Computed values

amorphous In-Ga-Zn-O (In:Ga:Zn = 3:1:1), In atom (bonded to 7 O; to 6 O without the defect; 3.92 Å from the defect) at an O vacancy holding two H (charge +2; as one H on metal and a hydroxyl; the missing O was bonded to 1 In and 2 Ga; nearest metals Ga at 1.9 Å, Ga at 2.2 Å, In at 2.8 Å, In at 3.4 Å and In at 3.5 Å) by HSE06 on r2SCAN geometries (remark: such values missed their lab check, which had only other elements; a learned potential made the glass) -> indium-115 quadrupolar coupling C_Q -249 MHz
amorphous In-Ga-Zn-O (In:Ga:Zn = 1:3:2), Zn atom (bonded to 4 O; 2.32 Å from the defect) at interstitial H (charge -1; as H on metal; nearest metals Ga at 1.6 Å, Zn at 2.3 Å, Zn at 2.4 Å, Ga at 2.7 Å and Zn at 3.1 Å) by r2SCAN (remark: such values missed their lab check; a learned potential made the glass; usually not the lowest form at this charge) -> ⁶⁷Zn quadrupole coupling C_Q (eQV_zz/h) 31.9 MHz, η_Q 0.74
cubic AsGa, Nb_Ga center, total magnetic moment 1 μB for q = +1 and 2 μB for q = 0 by HISS (remark: such values missed their lab check) -> E_em for electron capture at q = +1 (vertical, if radiative) 1.34 eV, vertical photoionization energy for electron emission from charge state 0 1.58 eV, vertical transition energy for radiative hole capture, initial charge state 0 0.14 eV, vertical optical ionization energy, hole to the valence band, initial charge state +1 0.38 eV
monoclinic O2Zr (P21/c), (Ta_Zr + Ge_Zr) complex, lowest-energy configuration for each charge state by HSE06 (remark: not checked against measurements) -> lowest eigenvalue of the elastic dipole tensor in charge state -1, with the Fermi level at the VBM (positive for lattice expansion) 1.0 eV, middle of the three eigenvalues of the elastic dipole P, charge state q = -1, Fermi level pinned at the VBM, P > 0 for expansion 2.8 eV, largest elastic dipole eigenvalue at charge -1, Fermi energy at the valence-band maximum (positive if the lattice expands) 8.8 eV
Ta (Im-3m), substitutional Fe on the Ta site at the 1/2⟨111⟩ edge dislocation, 1/2⟨111⟩(110) slip system, dislocation line along ⟨112⟩, one defect every 8.0 Å along the dislocation by PBEsol -> d_NN(Fe) at the dislocation core 2.40 Å, net charge of Fe at the dislocation core from Löwdin population analysis 0.36 e, distance r from the core center, most stable site 1.3 Å, excess Voronoi cell volume at its preferred segregation site in the solute-free core -3.2 %
bare β-Si3N4(10-10), reacted WF6 (split into F4W (on N) and 2 × F (on Si)), coverage 0.76 per nm² by r2SCAN on r2SCAN+rVV10 geometries (remark: other products may be lower) -> ΔE_vac (adsorbate-covered minus adsorbate-free surface) 0.42 eV
low-cristobalite SiO2(101) (single-silanol coverage: 4.9 nm⁻²), band of the rock of CH3 bonded to two Al (the lower in wavenumber of 2 such; one mode per cell) at the reacting site after the step O-SiMe3* + Al2Me6 → O-Al2Me5* + SiMe4 (earlier: SiMe3(NMe2) binds at O-H and loses NMe2 as HNMe2), 1.6 nm² per periodic cell by PBEsol (remark: such values missed their lab check in r2SCAN+rVV10; the product may have lower forms) -> vibrational frequency in the harmonic approximation 805 cm⁻¹
amorphous In-Ga-Zn oxide (In:Ga:Zn = 1:4:1), Ga atom (neighbours O at 1.92, 2.00, 2.02 and 2.04 Å; H at 1.60 Å; nearest metal Ga at 2.91 Å; 1.6 Å from the defect) at an O vacancy holding one H (charge +1; as H on metal; the missing O was bonded to 1 In and 2 Ga; nearest metals Ga at 2.1 Å, In at 2.5 Å, Ga at 2.6 Å, Ga at 3.2 Å and Ga at 3.4 Å) by LAK on r2SCAN geometries (remark: such values missed their lab check; a learned potential made the glass; the sign means little, as η is near 1) -> ⁷¹Ga quadrupole coupling constant (C_Q) -11.0 MHz, η_Q 0.90
S/Nb(110), 1.6 S/nm², most stable site by rev-vdW-DF2 -> largest shift in a host atom's position 0.11 Å, E_strain(host) 0.12 eV
reaction of HF with Y(OH)2(H2O)–OY(OH)2(H2O) (model compound for Y2O3) that cleaves the Y–O linkage in aqueous solution, extra explicit waters: 3, etchant: 1 M, path: new group binds to the metal first by ωB97M-V/C-PCM//B3LYP-D4 (remark: this method missed its lab check; the metal has fewer neighbors than in many solids, so may react far more easily than its film; the metal may hold too few waters; ωB97M-V's barriers on metals are below measured ones; forms with a further bridge, which can be much lower, were left out) -> ΔG‡ at 25 °C (maximum rise in G from the reactants or any prior minimum) 59.8 kJ/mol, log10 of the pseudo-first-order Eyring rate constant per bond in s⁻¹ at 25 °C and 1 mol/L etchant 2.3
single Pt adatom supported on a WS2 monolayer sheet by transition-state theory on HSE06//r2SCAN+rVV10 with r2SCAN+rVV10's prefactor (remark: the same calculation in r2SCAN+rVV10 missed its lab check on barriers) -> adatom hop rate per path along the easy diffusion direction at 25 °C 87000 s⁻¹, adatom hop rate per path along the easy diffusion direction at 100 °C 3.3e+06 s⁻¹, adatom hop rate per path along the easy diffusion direction at 250 °C 2e+08 s⁻¹, adatom hop rate per path along the easy diffusion direction at 400 °C 2e+09 s⁻¹
amorphous In-Ga-Zn-O (In:Ga:Zn = 4:2:3), In atom (with a share of the trapped electrons; neighbours O at 2.10, 2.13, 2.16 and 2.24 Å; nearest metal In at 2.83 Å; 2.65 Å from the defect) at interstitial H (charge -1; as a hydroxyl; nearest metals Zn at 2.4 Å, In at 2.7 Å, In at 2.8 Å, In at 2.8 Å and Ga at 3.4 Å) by r2SCAN ΔSCF (remark: not checked against measurements; a learned potential made the glass; it may ionize in a larger cell; metals trap two of the electrons, and in HSE06 such forms are almost never as stable as charge +1; includes a lasting rearrangement of the glass; without the cell's charged background, about 0.2 eV higher per unit of positive charge) -> ΔBE(In 3d) relative to the In mean in the defect-free film -0.10 eV
Ir(CH2CHCH2)(CO)3 + 1,3-CHD thermal ALD of Ir on an Ir(111) substrate, doses: 10 Pa for 2 s then 100 Pa for 10 s, with 5 s purges, chd: 1,3-cyclohexadiene by a mean-field microkinetic model on optB88-vdW//rev-vdW-DF2 (worse than guessing on published processes) (remark: this model missed its lab check; the model has no sink for the precursor's carbon, so any that stays limits growth; unlimited, CVD-like growth from an endless supply of gas; not yet steady) -> net growth per cycle (GPC) of Ir at 100 °C 0.63 atoms/nm²
Ni at the Σ9 (114)[1-10] symmetric tilt boundary in body-centred cubic W, taking the place of tungsten atoms, 1.17 solute atoms per square nanometre by PBEsol + Landauer transport (remark: the same calculation in r2SCAN missed its lab check on pure metals' clean boundaries; the functionals differ widely on the added resistance; may not be converged) -> impurity-induced excess boundary resistance (resistance × area) 0.040 fΩ m², RA 1.27 fΩ m², mean probability of electron backscattering at the interface 54.7 %, ballistic Landauer conductance per unit area 0.4321 ×10¹⁵ S/m²
interstitial Si near the interface of SiO2 on Si3N4, 6.6 Å into the amorphous Si3N4 from interface 2, bonded to 4 N at charge +4, bonded to 1 H + 2 N + 1 Si at charge -2 by HSE06 (remark: one site in one model; its rebonding leaves an atom further out short of a bond; the defect moves or rebonds away from this site; this method missed its lab check) -> a_iso (29Si, atom with the most spin, q = +1) -944.7 MHz
superlattice of alternating (001) layers of perovskite CaTiO3 and CaHfO3, layer thicknesses of 1 and 1 cation planes, stress-free P21 structure by r2SCAN+rVV10 (remark: not checked against measurements) -> O contribution to the valence band maximum 0.94, Hf contribution to the valence band maximum 0.05, fractional contribution of titanium to the conduction band edge 0.91, fractional contribution of oxygen to the conduction band edge 0.07
AlSb (F-43m), interstitial Zn, neutral, 1e20 defects/cm³ by r2SCAN + T-matrix and Boltzmann transport (remark: this method missed its lab check) -> phonon thermal conductivity degradation (T = 300 K) 59 %, excess thermal resistivity at 300 K 23 m K/kW
Ni2Si (Pnma), interstitial S, another low site, S next to 5 Ni and 2 Si, 1.54 Å from the nearest ideal Si site by r2SCAN (remark: rough, from a coarse k-mesh) -> relaxation volume 20.6 Å3
reaction SiHCl3* → SiCl3* + H* on Si-terminated MnP-type RhSi(011) (axes b < a < c) precovered with 3.8 CH2CHCH2 per nm², slab cell with a surface area of 1.58 nm² by harmonic transition-state theory on RPBE//rev-vdW-DF2 (remark: the layer has a lower arrangement that the search missed; the layer rearranges into a higher form than its reference, and a lower one may exist; any barrier to entering the layer is left out; may be too fast, as any rise to the separated fragments isn't counted; further bonds break past the saddle) -> log10 of the reactive sticking probability at 300 °C, assuming no blocking by the layer -8.9
a-InZnO (In:Zn = 2:1), In atom (bonded to 5 O at 2.04 to 2.22 Å), melt-quench model no. 8, without defects by r2SCAN with semicore states (remark: such values missed their lab check, which had only other elements; a learned potential made the glass; the sign means little, as η is near 1) -> indium-115 quadrupolar coupling C_Q 156 MHz
HfZrO4 (Cmmm), interstitial Pd by G₀W₀@r2SCAN + r2SCAN relaxation energies (remark: a lower state may be missing; less sure for a partly filled d or f shell; the host's gap may be too narrow; not converged with the cell's size; not checked against measurements) -> transition level ε(+3/+2) measured from the VBM 1.76 eV, transition level ε(0/-2) measured from the VBM 4.78 eV
Au (Fm-3m), Au-site La at the (111) ISF, with respect to the same site in the bulk by PBEsol on rescaled r2SCAN geometries (VASP) (remark: not checked against measurements) -> E_seg (hexagonal stacking, 1.2 Å from the fault midplane) -0.103 eV, relative energy of the site with local cubic stacking at a distance of 3.6 Å from the middle of the fault -0.043 eV
GaN(0001) with 75 % F coverage relative to top-layer Ga, ligand transfer F* + AlCl(CH3)2 → CH3* + AlFCl(CH3), which hands CH3 to a top Ga atom (originally bonded to 3 N and 3 F), 1.40 nm² slab cell by HSE06-D3(BJ)//r2SCAN+rVV10 (remark: r2SCAN+rVV10 missed its lab check on barriers; a barrierless path may exist; a bond has opened before the start, over an unknown barrier; the polar slab has an unscreened field) -> transition-state energy vs. reactants at infinite separation -3.18 eV, backward barrier from the adsorbed product state 1.47 eV
single Cu adatom on O-covered Pt(111) (θ_O = 0.25 ML) by PBEsol (remark: the same calculation in r2SCAN+rVV10 missed its lab check on metal adatoms; the added element's arrangement is assumed) -> E_ads (vs. isolated atom, negative = bound) -3.082 eV
free-standing (101) slab of tetragonal (P42/nmc) Hf0.5Zr0.5O2 with 6 cation layers, indexed on a 3.6 × 3.6 × 5.2 Å cell, Hf and Zr in alternate planes, with 2 H2O taken up on each face, doped with 1 Si for Hf per 45 Å² cell, dopants in the middle layers by PBEsol on r2SCAN+rVV10 geometries (remark: not checked against measurements; sensitive to the arrangement of H; its sign can depend on which middle layer the dopants took) -> change in vacuum level difference upon doping (initially higher-E_vac face minus initially lower-E_vac face) -0.07 eV
GaP (F-43m) with B on 3.12% of the Ga sites (7.7×10²⁰ cm⁻³), periodic array of neutral dopants, at the undoped r2SCAN lattice, no spin-orbit coupling by TASK on r2SCAN geometries (remark: the same calculation in HSE06 missed its lab check) -> computed change in E_g with doping (host-like valence edge to host-like conduction edge) -0.057 eV
a-InZnO (In:Zn = 1:1), In atom (with a share of the trapped electrons; neighbours O at 2.08, 2.09 and 2.10 Å; nearest metal Zn at 2.60 Å; 1.22 Å from the defect) at an O vacancy (charge 0; the missing O was bonded to 1 In and 2 Zn; nearest metals In at 1.2 Å, Zn at 1.8 Å, Zn at 1.8 Å, In at 3.4 Å and Zn at 3.5 Å) by r2SCAN ΔSCF (remark: not checked against measurements; a learned potential made the glass) -> ΔBE(In 3d) relative to the In mean in the defect-free film -0.20 eV
InSb (F-43m) with Se on 3.12% of the Sb sites (4.5×10²⁰ cm⁻³), periodic array of neutral dopants, at the undoped r2SCAN+rVV10 lattice, no spin-orbit coupling by LAK on r2SCAN geometries (remark: not checked against measurements) -> n/N_D 1
gas-phase ion-pair formation e⁻ + NbCl5(OMe2) → NbCl5⁻ + Me2O⁺ + e⁻ by r2SCAN-D4//ωB97X-D3(BJ) (remark: not checked against measurements) -> thermochemical onset at 0 K 7.23 eV
bare Al(111), ordered monolayer of the thiol C18H38S (R-SH → RS* + ½ H2, R = octadecyl), 4.15 molecules per nm², 2 per cell by rev-vdW-DF2 (remark: this kind of calculation missed its lab check; such tilts were far too large) -> mean θ_tilt (tail axis to surface normal) 43.5 degrees
Al4AsSb3 (P-43m), F_Sb center, chemically ordered alloy by HSE06 (remark: spin-orbit coupling matters here, and is left out; a charge may not be stable) -> transition level ε(0/-2) measured from the VBM 1.33 eV, transition level ε(0/-2) measured down from the CBM 0.09 eV
B2Ti (P6/mmm), added Ir atom, B-site kick-out, with the displaced B kept in the cell by r2SCAN -> q_Bader(Ir) -1.61 e, local magnetic moment on Ir 0 μB, relaxation volume 26.7 Å3, shortest iridium-boron distance 1.97 Å, shortest iridium-titanium distance 2.49 Å